First-principles data

1. monoclinic ordered In$_{0.25}$Ga$_{0.25}$Al$_{0.5}$N (C2/m): MGGAC calculated energy band gap 3.26 eV
2. tetragonal LaCr$_2$P$_2$ (I4/mmm): HSE06 calculated energy band gap 0.00 eV
3. triclinic Sb$_2$SnTeSe$_4$ (P1): HSE06+D3 calculated energy band gap 1.87 eV
4. monoclinic NbTi$_2$SnS$_8$ (C2), atomically thin sheet, 3 layers: rVV10 calculated energy band gap 0.00 eV
5. tetragonal Sc$_5$SnBi$_4$ (110) surface (I4/m), 13.2 Å film: r2SCAN calculated energy band gap 0.00 eV
6. WRu$_3$Al$_2$, slab model of the (110) surface, about 8 Å thick ({110} on the underlying cubic axes), with Ni for the outermost Al: HSE06 calculated energy band gap 0.00 eV
7. hexagonal Ti$_6$MnP$_2$ (10$\bar{1}$0) surface (P$\bar{6}$2m), 5.9 Å film: HSE06 calculated energy band gap 0.00 eV
8. orthorhombic In$_2$SnO$_5$ (Cmcm): HSE06 calculated energy band gap 2.98 eV